Computed values

According to GGA-PBE, half-Heusler HfPtGe (F-43m) has an orientationally averaged effective hole mass (harmonic average) of 0.295 m₀, a Hill-averaged shear modulus GH of 60.99 GPa, a VRH-averaged elastic modulus E of 161.2 GPa, an elastic tensor component C11 of 207.1 GPa and an elastic tensor component C12 of 121.8 GPa.